Computed values

a Si dangling bond (backed by three N) with P in place of the Si near the interface of SiO2 on Si3N4 (model 2), 2.3 Å into the amorphous Si3N4 from interface 1 | HISS (remark: one site in one model; shallow levels aren't counted; the defect moves or rebonds away from this site; its depth differs with its charge) | stable charge with the Fermi level at the VBM of amorphous Si3N4 1 e | stable charge with the Fermi level at the CBM of amorphous Si3N4 -2 e